Simulation summary

GAM run on In8P5As2Sb (space group Amm2), Se substituting for As (site 2 of 2), 25% Se finished: calculated energy separation between the highest filled and lowest empty states = 0.000 eV